{"compound": "diamond-cubic Ge", "space_group": "Fd-3m", "system": "Ga on Ge's site next to a vacancy of Ge, at the measured lattice, charge -2, spin 1/2, about Cs symmetry, nucleus: Ge with 4 Ge at 2.45 to 2.47 Å, 4.3 Å from the atom with the most spin, mean of 2 alike", "method": "r2SCAN on HSE06 geometries", "remark": "probably depends on the cell's size; sensitive to the k-mesh; the isotropic part lacks core polarization", "isotropic ⁷³Ge hyperfine constant [MHz]": -7.67, "⁷³Ge axial hyperfine parameter b (defined by A∥ = a + 2b) [MHz]": -2.07}